DFT results

When Ca on Hf's site next to W on Hf's site in monoclinic HfO2 in P21/c (charge +1, spin 1/2, about C1 symmetry, nucleus: Hf with 7 O at 2.04 to 2.20 Å, 2.09 Å from the atom with the most spin) is calculated with HSE (remark: this charge is never the stable one; the isotropic part lacks core polarization), the ¹⁷⁷Hf A-tensor eigenvalue of smallest magnitude is -20.1 MHz, the hafnium-177 hyperfine interaction tensor eigenvalue with the middle absolute value is -21.5 MHz and the hafnium-177 hyperfine interaction tensor eigenvalue farthest from zero is -23.2 MHz.